Computed values

Within DFT-r2SCAN, the hafnium cobalt phosphide Hf₄CoP [P4/mcc] (uniaxially strained by -2.25% along [001], zero transverse strain) is found to have a mean distance to the nearest neighbour of 2.646 Å, a shortest distance from Hf to its first shell of neighbours of 2.657 Å and a longest distance from Hf to its first shell of neighbours of 3.395 Å.
Within DFT-PBEsol, H₄FeO₂Br₂ [C2/m] (↑↑↓↓ spin order) is found to have a mean distance to the nearest neighbour of 1.391 Å.
Within DFT-r2SCAN, the silver cadmium gallium sulfide AgCd₂GaS₄ [Pmn2₁] (uniaxially strained by -3.6% along [001], zero transverse strain) is found to have a mean distance to the nearest neighbour of 2.356 Å, a shortest distance from Ag to its first shell of neighbours of 2.530 Å and a longest distance from Ag to its first shell of neighbours of 2.539 Å.
Au₂AsBi [I-42d] (lattice parameters set to Tl₂AsBi values) was studied in DFT-r2SCAN, where its mean distance to the nearest neighbour equals 2.756 Å and its mean distance from the Au site to its 4 nearest neighbours equals 2.867 Å.
Within DFT-PBEsol, NaBaAgGeS₄ [I-4] (lattice parameters set to NaBaAgSnS₄ values) is found to have a mean distance to the nearest neighbour of 2.484 Å and a mean distance from the Ge site to its 4 nearest neighbours of 2.241 Å.
K4TlInCl6 [C2/m] (+1.5% biaxial strain in the (010) plane, other dimensions held) was studied in DFT-HSE06, where its mean distance to the nearest neighbour equals 3.203 Å, its shortest distance from Cl to its first shell of neighbours equals 3.189 Å and its longest distance from Cl to its first shell of neighbours equals 3.270 Å.
Bi₆S₂Te₇ [C2/m] (-4.5% biaxial (100) strain at constant perpendicular cell length) was studied in r2SCAN+D3(BJ), where its mean distance to the nearest neighbour equals 2.912 Å, its shortest distance from Bi to its first shell of neighbours equals 2.712 Å and its longest distance from Bi to its first shell of neighbours equals 3.238 Å.
the Mo-Au compound MoAu₅ [Cmmm] (lattice parameters set to MoRh₅ values) was studied in DFT-r2SCAN, where its mean distance to the nearest neighbour equals 2.682 Å and its mean distance from the Au site to its 12 nearest neighbours equals 2.705 Å.
SnO₂ (tin dioxide) [I4/m] (under +2.25% shear between [100] and [001]) was studied in DFT-r2SCAN, where its mean distance to the nearest neighbour equals 2.055 Å, its shortest distance from Sn to its first shell of neighbours equals 2.046 Å and its longest distance from Sn to its first shell of neighbours equals 2.111 Å.
the magnesium gallium hafnium nitride MgGa₂HfN₄ [P2/m] (lattice parameters set to MgSc₂HfN₄ values) was studied in DFT-r2SCAN, where its mean distance to the nearest neighbour equals 2.200 Å and its mean distance from the Ga site to its 6 nearest neighbours equals 2.221 Å.
Within DFT-r2SCAN, a free-standing 2D crystal of VCl₃ (vanadium(III) chloride) is found to have a mean distance to the nearest neighbour of 2.384 Å, a height between the outermost atoms of 2.694 Å, a lattice constant a of 6.046 Å and a mean distance from the V site to its 6 nearest neighbours of 2.384 Å.
Within DFT-r2SCAN, the Mn-Ni-Pt-Pd compound Mn₂Ni₄PtPd [Pmmm] (+2.25% biaxial (001) strain at constant perpendicular cell length) is found to have a mean distance to the nearest neighbour of 2.632 Å, a shortest distance from Pd to its first shell of neighbours of 2.634 Å and a longest distance from Pd to its first shell of neighbours of 2.664 Å.
Within DFT-PBEsol, the rubidium lutetium oxide RbLuO₂ [R-3m] (lattice parameters set to RbScO₂ values) is found to have a mean distance to the nearest neighbour of 2.338 Å and a mean distance from the Lu site to its 6 nearest neighbours of 2.201 Å.
In3GaTe4 [Pmmm] (-2.4% uniaxial strain along [010], other dimensions held) was studied in DFT-r2SCAN, where its mean distance to the nearest neighbour equals 2.998 Å, its shortest distance from Te to its first shell of neighbours equals 2.998 Å and its longest distance from Te to its first shell of neighbours equals 3.111 Å.
IrB (iridium monoboride) [Cmcm] (+3% biaxial (010) strain at constant perpendicular cell length) was studied in DFT-r2SCAN, where its mean distance to the nearest neighbour equals 2.115 Å, its shortest distance from B to its first shell of neighbours equals 2.115 Å and its longest distance from B to its first shell of neighbours equals 2.414 Å.
Within DFT-HSE06, the cesium rubidium potassium arsenide Cs₄RbKAs₂ [P-6m2] (lattice parameters set to Cs₄RbKSb₂ values) is found to have a mean distance to the nearest neighbour of 3.837 Å and a mean distance from the As site to its 11 nearest neighbours of 4.013 Å.